{"formula": "gaseous ZrOF2", "case": "name: difluorooxozirconium", "xc": "binary-encounter-Bethe (BEB) theory on Hartree-Fock orbitals with an ωB97M-V threshold", "remark": "not checked against measurements; Hartree-Fock's electronic state may differ from DFT's", "σ_max (total electron-impact ionization) [Å²]": 7.29, "electron energy at the ionization cross section maximum [eV]": 104}
{"formula": "gaseous AlH2(NHMe)", "case": "name: dihydrido(methylamido)aluminium", "xc": "binary-encounter-Bethe (BEB) theory on Hartree-Fock orbitals with an ωB97M-V threshold", "remark": "not checked against measurements", "σ_max (total electron-impact ionization) [Å²]": 9.06, "electron energy at the ionization cross section maximum [eV]": 68}
{"formula": "gaseous InMe2(OAc)", "case": "name: (acetato)dimethylindium", "xc": "binary-encounter-Bethe (BEB) theory on Hartree-Fock orbitals with an ωB97M-V threshold", "remark": "not checked against measurements", "σ_max (total electron-impact ionization) [Å²]": 16.4, "electron energy at the ionization cross section maximum [eV]": 84}
{"formula": "gaseous CrCp", "case": "name: (cyclopentadienyl)chromium", "xc": "binary-encounter-Bethe (BEB) theory on Hartree-Fock orbitals with an ωB97M-V threshold", "remark": "not checked against measurements; Hartree-Fock's electronic state may differ from DFT's", "σ_max (total electron-impact ionization) [Å²]": 14.3, "electron energy at the ionization cross section maximum [eV]": 71}